Computed values

At the r2SCAN+rVV10 level, K$_5$I$_4$Cl [Immm] shows a hole effective mass along the a axis of 0.92 m0, a m$_h$* (∥ b) of 3.2 m0 and a c-axis hole effective mass of 18 m0.

At the r2SCAN meta-GGA level, PbGe(PO$_4$)$_2$ [C2/c] shows an effective mass of holes at 23° to the ab-plane normal of 1.4 m0, a m$_h$* (∥ b) of 2.5 m0 and a hole effective mass m$_h$* at 3° to the [10−1] axis of 4.7 m0.

According to r2SCAN+U, NiCr$_3$P$_6$Te$_2$O$_{24}$ [P1] has an effective mass of holes at 19° to the ab-plane normal of 14 m0 and a hole effective mass m$_h$* at 8° to the [1−10] axis of 39 m0.

At the r2SCAN meta-GGA level, KRhIO$_6$ [P312] shows an effective mass of holes in the a–b plane of 3.3 m0 and a c-axis hole effective mass of 14 m0.

At the r2SCAN+rVV10 level, Tl3Pm2YSe6 [C2/m] shows an effective mass of holes along c* of 0.18 m0, a hole effective mass along the a axis of 0.41 m0 and a m$_h$* (∥ b) of 0.41 m0.

According to r2SCAN+rVV10, Na2BaH4 [Cmcm] has a hole effective mass along the a axis of 1.4 m0, a m$_h$* (∥ b) of 1.7 m0 and a c-axis hole effective mass of 11 m0.

According to r2SCAN+U, Na2SrCoO4 [I-4] has an effective mass of holes in the a–b plane of 13 m0.

At the r2SCAN meta-GGA level, Li$_2$CaCeS$_4$ [P2/m] shows a hole effective mass m$_h$* at 14° to the [101] axis of 0.88 m0, a m$_h$* (∥ b) of 2.9 m0 and a hole effective mass m$_h$* at 11° to the [10−1] axis of 3.8 m0.

At the r2SCAN meta-GGA level, Bi2Cu5B4O14 [P-1] shows a hole effective mass m$_h$* at 5° to the [01−1] axis of 2.6 m0, an effective hole mass along a direction tilted 35° from the normal to the b–c plane of 12 m0 and a hole effective mass m$_h$* at 23° to the [111] axis of 21 m0.

At the r2SCAN+rVV10 level, K$_2$Ca$_2$SbP [P4mm] shows an effective mass of holes in the a–b plane of 2.1 m0.

According to r2SCAN meta-GGA, Cu$_2$MgV$_2$O$_8$ [C2/m] has an effective hole mass along a direction tilted 6° from the normal to the b–c plane of 2.9 m0, a m$_h$* (∥ b) of 4.5 m0 and a hole effective mass at 6° from the c axis of 7.2 m0.

According to r2SCAN meta-GGA, La$_2$ScCrS$_6$ [P2$_1$/c] has an effective mass of holes along c* of 0.36 m0, a hole effective mass along the a axis of 1.5 m0 and a m$_h$* (∥ b) of 2.1 m0.

According to r2SCAN+rVV10, CsKNbCl$_6$ [P-31c] has an effective mass of holes in the a–b plane of 13 m0 and a c-axis hole effective mass of 8.4 m0.

At the r2SCAN+rVV10 level, K$_4$La$_3$ScS$_8$ [R-3m] shows an effective mass of holes in the a–b plane of 0.93 m0 and a c-axis hole effective mass of 3.9 m0.

At the r2SCAN meta-GGA level, SrP2TeO8 [P21/c] shows a hole effective mass at 23° from the c axis of 6.2 m0, a m$_h$* (∥ b) of 8.2 m0 and a hole effective mass m$_h$* at 12° to the [101] axis of 9.5 m0.

According to r2SCAN+rVV10, InSbSe [Pm] has a hole effective mass at 19° from the c axis of 0.37 m0, a m$_h$* (∥ b) of 0.93 m0 and an effective hole mass along a direction tilted 19° from the normal to the b–c plane of 2.3 m0.

According to r2SCAN meta-GGA, CuInZrS$_3$ [P2$_1$/m] has a m$_h$* (∥ b) of 0.78 m0, an effective mass of holes in the [101] direction of 1.7 m0 and a hole effective mass m$_h$* at 15° to the [10−1] axis of 24 m0.

At the r2SCAN+rVV10 level, Tl2TiI2Br4 [I4/mmm] shows an effective mass of holes in the a–b plane of 0.79 m0 and a c-axis hole effective mass of 0.75 m0.

According to r2SCAN meta-GGA, LuCu3S3 [R-3] has an effective mass of holes in the a–b plane of 0.56 m0 and a c-axis hole effective mass of 1.4 m0.

According to r2SCAN+rVV10, C$_{12}$H$_{10}$Cl$_3$N$_2$Sb [P-1] has a m$_h$ at 4° to [100] of 3.4 m0, a hole effective mass m$_h$* at 16° to the [01−1] axis of 18 m0 and a hole effective mass m$_h$* at 17° to the [1−1−1] axis of 35 m0.

At the r2SCAN+rVV10 level, Sr$_4$SnI$_4$ [C2/m] shows a m$_h$* (∥ b) of 0.25 m0, an effective hole mass along a direction tilted 13° from the normal to the b–c plane of 7.3 m0 and a hole effective mass at 13° from the c axis of 11 m0.

At the r2SCAN meta-GGA level, Ra$_2$TcF$_8$ [C2/m] shows a hole effective mass at 2° from the c axis of 13 m0.

According to r2SCAN+U, alpha-quartz-type FePO$_4$ [P3$_1$21] has an effective mass of holes in the a–b plane of 3.5 m0.

At the r2SCAN meta-GGA level, CaIrAsO6 [P-31c] shows an effective mass of holes in the a–b plane of 0.93 m0.

According to r2SCAN+rVV10, Mg$_2$Ga$_2$SeS$_4$ [P-3m1] has an effective mass of holes in the a–b plane of 0.83 m0.

At the r2SCAN meta-GGA level, Cu$_{15}$Ta$_3$Nb$_2$S$_{20}$ [P-42m] shows an effective mass of holes in the a–b plane of 0.98 m0 and a c-axis hole effective mass of 1.1 m0.

According to r2SCAN+rVV10, Rb2B2Se7 [C2/c] has a hole effective mass at 6° from the c axis of 1.3 m0, a m$_h$* (∥ b) of 2.1 m0 and an effective hole mass along a direction tilted 6° from the normal to the b–c plane of 12 m0.

At the r2SCAN+U level, CoVO$_4$ [C2/m] shows an effective hole mass along a direction tilted 9° from the normal to the b–c plane of 2.7 m0, a m$_h$* (∥ b) of 4.2 m0 and a hole effective mass at 9° from the c axis of 5.7 m0.

At the r2SCAN+rVV10 level, LiHCl$_2$ [Cm] shows an effective mass of holes at 14° to the ab-plane normal of 0.67 m0, a m$_h$ at 14° to [100] of 3.5 m0 and a m$_h$* (∥ b) of 10 m0.

According to r2SCAN meta-GGA, KAg3O2 [Ibam] has a hole effective mass along the a axis of 0.58 m0, a c-axis hole effective mass of 0.69 m0 and a m$_h$* (∥ b) of 2.2 m0.

According to r2SCAN meta-GGA, Ac$_2$Be$_2$SiO$_7$ [P-42$_1$m] has an effective mass of holes in the a–b plane of 2.4 m0 and a c-axis hole effective mass of 2.5 m0.

At the r2SCAN+U level, NiTiO$_3$ [P1] shows a hole effective mass m$_h$* at 6° to the [110] axis of 2.6 m0 and an effective mass of holes in the [1−10] direction of 13 m0.